{"compound": "Ru(0001), with a quarter layer of O in hcp hollows (2×2)", "system": "band of the in-plane vibration of H bonded to three Ru (the lower in wavenumber of 2 such; one mode per cell) at the reacting site after the step RuCp2 → C10H9Ru* + H* (RuCp2 dissociates at a C-H bond of a ring), 1.0 nm² cell", "method": "GGA-PBEsol", "remark": "such values missed their lab check in r2SCAN+rVV10; the product may have lower forms", "ν̃_harm [cm-1]": 733}
{"compound": "Nb4N3", "space_group": "I4/mmm", "system": "boron trapped by the nitrogen vacancy, most stable of the inequivalent N sites, B next to 6 Nb, N vacancy formation counted, references α-rhombohedral B and pure N", "method": "r²SCAN", "remark": "not checked against measurements; a site further from the vacancy may bind it more", "E_sol (no ZPE) [eV]": 1.73}
{"compound": "monoclinic HfO2", "space_group": "P2_1/c", "system": "complex formed by N at an interstitial site and a Zr dopant on a Hf site, charge 0, spin 1/2, about C1 symmetry, nucleus: N with 1 O at 1.38 Å, 2 Hf at 2.18 to 2.21 Å and 1 Zr at 2.73 Å, part of the defect and with the most spin", "method": "DD-PBE0 on HSE06 geometries", "remark": "this charge is never the stable one", "isotropic ¹⁴N hfcc [MHz]": 22.6, "¹⁴N dipolar HFCC A_dip (A∥ = A_iso + 2A_dip) [MHz]": 37.1, "¹⁴N NQCC [MHz]": -6.21, "Voronoi spin population of the atom [electrons]": 0.691}
{"compound": "anatase (TiO2)", "system": "Zn dopant on a Ti site, charge -1, spin 1/2, about C2v symmetry, nucleus: O with 2 Ti at 2.07 Å and 1 Zn at 2.21 Å, with the most spin", "method": "r2SCAN on HSE06 geometries", "remark": "this charge is never the stable one", "oxygen-17 quadrupole coupling constant (QCC) [MHz]": -13.5, "Voronoi spin population of the atom [electrons]": 0.846}
{"compound": "gaseous Rh(hfac)(C2H4)2", "system": "name: bis(ethylene)(hexafluoroacetylacetonato)rhodium", "method": "binary-encounter-Bethe (BEB) theory on G0W0 levels//ωB97X-D3(BJ)", "remark": "not checked against measurements", "electron-impact TICS at 10 eV [Å²]": 0.494, "electron-impact TICS at 12 eV [Å²]": 1.76, "electron-impact TICS at 15 eV [Å²]": 4.37, "electron-impact TICS at 20 eV [Å²]": 10.5, "electron-impact TICS at 30 eV [Å²]": 21.4, "electron-impact TICS at 50 eV [Å²]": 31.9}
{"compound": "α-cristobalite SiO2(101) slab bearing 4.9 single silanols (≡Si-OH) per square nanometer of surface", "system": "band of the bend of CH bonded to two C and Hf (mixed with the C-C stretch of CH bonded to two C and Hf; umbrella of CH3 bonded to N; the highest in wavenumber of 6 such; 3 modes per cell) at the reacting site before the step O-Hf(C5H5)(NMe2)(OH)* + H2O → O-Hf(C5H5)(OH)2* + HNMe2 (earlier: HfCp(NMe2)3 binds at O-H and loses NMe2 as HNMe2, then H2O replaces the grafted group's NMe2 with OH, releasing HNMe2), supercell cross-section 1.6 nm²", "method": "r2SCAN+rVV10", "remark": "not checked against measurements", "infrared intensity per cell for polarization perpendicular to the surface [km/mol]": 3.3}
{"compound": "amorphous indium gallium oxide with an atomic In:Ga ratio of 1:5", "system": "O atom (neighbours Ga at 1.78 Å (which has 4 O), Ga at 1.85 Å (5 O), Ga at 2.03 Å (5 O)), quenched structure 3, no defects", "method": "LAK ΔSCF on r2SCAN geometries", "remark": "not checked against measurements; a learned potential made the glass", "ΔBE(O 1s) relative to the O mean in the defect-free film [eV]": 0.20}
{"compound": "aqueous Ge-Si scission with HF2⁻ as the etching species (Ge(SiH3)(OH)F-SiH3 cluster for SiGe)", "system": "associative pathway, 3 additional explicit waters, etchant concentration 1 mol/L", "method": "ωB97M-V/C-PCM//B3LYP-D4", "remark": "this method missed its lab check; ωB97M-V's barriers for Ge and SiGe are far above those from measured etch rates", "largest free energy barrier at 25 °C measured from the reactants or any preceding minimum [kJ/mol]": 144.2, "decadic logarithm of the Eyring–Polanyi rate per bond in s⁻¹ at 25 °C with etchant at 1 mol dm⁻³": -12.5}
{"compound": "bare Pt(111) surface", "system": "O atom (in CO; bonded to C; one of 2 alike) of the adsorbed product of the step Co(C5H5)(CO)* → Co(C5H5)* + CO* (earlier: CoCp(CO)2 dissociates at its bond to CO), at a coverage of 0.94/nm²", "method": "PBEsol ΔSCF on r2SCAN+rVV10 geometries", "remark": "not checked against measurements; the program warned about the relaxation's electronic state; the product may have lower forms", "ΔEB(O 1s) + Φ(adsorbate-free surface), relative to gaseous (C5H5)Co(CO)2, O bonded to C [eV]": -2.74}
{"compound": "WOF4* → WF4* + O* on I-precovered, Si-terminated tetragonal WSi2(112) (5.6 I/nm²)", "system": "cell cross-section 1.24 nm^2", "method": "rev-vdW-DF2", "remark": "the layer has a lower arrangement that the search missed; the surface itself rearranges; the layer rearranges into a higher form than its reference, and a lower one may exist; may include a further rebuilding of the surface; DFT didn't follow the whole path", "tungsten-oxygen distance in the activated complex (bond being broken) [Å]": 3.33, "imaginary frequency of the transition state (magnitude, rigid slab) [cm-1]": 81, "q_Bader(ads) at the TS [e]": -1.67, "zero-point energy correction to the forward activation energy [eV]": -0.02}
{"compound": "TaSi2", "space_group": "P6_222", "system": "Nb dopant on a Si site", "method": "PBEsol on r2SCAN geometries", "remark": "not checked against measurements", "defect formation energy of dissolved Nb, chemical potentials fixed by bulk Nb and bulk Si [eV]": 2.22}
{"compound": "rhombohedral AlF3", "system": "Ni at an interstitial site", "method": "r²SCAN", "Q_Bader(Ni), q = -1 [e]": -0.51}
{"compound": "Ta", "space_group": "Im-3m", "system": "interstitial N, most stable site, N next to 6 Ta, N taken from N2 gas", "method": "r2SCAN+rVV10 on rescaled r2SCAN geometries", "remark": "the same calculation in r2SCAN missed its lab check on heats of solution", "E_sol (no ZPE) [eV]": -3.08, "ZPE-corrected solution energy (ZPE from r2SCAN) [eV]": -3.05}
{"compound": "an O vacancy with added H near the interface of SiO2 on the polar faces of 4H-SiC", "system": "5.0 Å into the amorphous SiO2 from interface 1, the Si face, (0001), of 4H-SiC against SiO2", "method": "r²SCAN", "remark": "one site in one model; not checked against measurements", "binding energy (positive if bound) relative to interstitial H 4.1 Å into the amorphous SiO2 (Fermi level at the VBM of 4H-SiC) [eV]": 0.92, "binding energy (positive if bound) relative to interstitial H 4.1 Å into the amorphous SiO2 (Fermi level at mid-gap of 4H-SiC) [eV]": 0.94, "binding energy (positive if bound) relative to interstitial H 4.1 Å into the amorphous SiO2 (Fermi level at the CBM of 4H-SiC) [eV]": 0.81}
{"compound": "amorphous InGaZnO_x (In/Ga/Zn molar ratio 4/2/3)", "system": "In atom (bonded to 5 O; 3.38 Å from the defect) at an O vacancy with one H 2.2 Å away (charge -1; as H on metal; the missing O was bonded to 1 In, 1 Ga and 2 Zn; the metals nearest to the vacant site are Zn at 1.4 Å, Ga at 1.5 Å, Zn at 2.0 Å, In at 2.4 Å and Zn at 3.4 Å)", "method": "HSE06 on r2SCAN geometries", "remark": "such values missed their lab check, which had only other elements; a learned potential made the glass; it may ionize in a larger cell; metals trap two of the electrons, and in HSE06 such forms are almost never as stable as charge +1; the sign means little, as η is near 1", "indium-115 quadrupolar coupling C_Q [MHz]": 165}
{"compound": "bare Ir(111)", "system": "ordered monolayer of the carboxylic acid C7H6O2 (R-COOH → RCOO* + ½ H2, R = phenyl), 3.93 molecules per nm², 2 per cell", "method": "r2SCAN+rVV10 on rev-vdW-DF2 geometries", "remark": "this kind of calculation missed its lab check; such changes were mostly too negative", "ΔΦ [eV]": -2.13}